Simulation summary

Sr2Ag2In (space group C2/c), (010) surface, 6.1 Å film by HSE06 (remark: doubtful: it includes the strain energy of another functional's geometry) -> surface energy 0.66 J/m2